Calculated properties

harmonic transition-state theory on RPBE//rev-vdW-DF2 predicts that the reaction CH3N(CH2)NH2* → CH3N(CH)NH2* + H* on Rh(111) has a log₁₀ of the forward rate constant kf (s⁻¹) at 200 °C of 6.8, a log₁₀ of the forward rate constant kf (s⁻¹) at 300 °C of 7.9, a log₁₀ of the forward rate constant kf (s⁻¹) at 400 °C of 8.7 and a log10 of the reverse rate coefficient in s⁻¹ per surface site at 300 °C, for unit coverages of the reacting species of 6.9.

RPBE//rev-vdW-DF2 gives hexagonal VB₂ (remark: not checked against measurements) a heat of formation at 298 K from harmonic phonons of -0.728 eV atom⁻¹.

r2SCAN+rVV10 predicts that ZnMe2 adsorbed on bare Cu(111) (coverage 1.14 per nm², reacted: split into ZnCH3 (on Cu) and CH3 (on Cu), 1 Zn-C bond opened) has an E_ads,nl (nonlocal dispersion part of the adsorption energy) of -0.38 eV.

TASK predicts that Ge_Zn + H near the interface of amorphous Al₂O₃ on amorphous InGaZn₄O₇ (2.3 Å deep in a-InGaZn₄O₇, measured from interface 1) (remark: one site in one model; a metastable level in HSE06; the glass itself may hold the carrier; includes a wider rearrangement of the stack; the same calculation in HSE06 missed its lab check) has a thermodynamic transition level ε(+2/+1) relative to the valence band maximum of amorphous InGaZn₄O₇ of 0.63 eV.

r2SCAN + Landauer transport predicts that Ta solute at the Σ7(0001) twist GB in hcp Ru (substitutional at Ru site, 0.75 solute atoms/nm²) (remark: this method missed its lab check on pure metals' clean boundaries; may not be converged) has a RA_doped − RA_clean of 0.010 fΩ m², a RA product of 0.637 fΩ m², a mean electron reflection probability of 51.8 % and a Landauer G/A of 0.8127 ×10¹⁵ S/m².

rev-vdW-DF2 predicts that one nitrogen atom incorporated on the cobalt sublattice of CoSi at 0.9 Å below the Co/Si-terminated (100) face (nitrogen relaxes away from the ideal site) (remark: this method missed its lab check on pure metals; the clean slab may be magnetic; metastable, as the impurity lies over 1 eV lower away from the site) has an E_sub (N from NH₃(g) − 3/2 H₂(g), Co to FM bulk Co) of 2.83 eV.

r2SCAN+rVV10//PBE0-D3(BJ) gives the gas-phase reaction Al(CH3CH(CH2)CH3)2(dmap) → Al(dmap) + CH3CH(CH3)CH2CH2CH(CH3)CH3 (dmap: 1-dimethylamino-2-propoxide) (remark: not checked against measurements) a ΔrH(298 K) of 158.0 kJ mol⁻¹.

DFT-HSE06 gives an O atom (bonded to 1 H at 0.99 Å and 2 Si at 1.74 to 1.75 Å; bonded to the added H; 3.5 Å into the amorphous SiO2 from the interface) at interstitial H (charge +1; 4.3 Å into the amorphous SiO2 from the interface) in a stack of SiO₂-covered Si(110) (remark: one small model of the interface) a ground-state IAO charge of O of -0.74 e.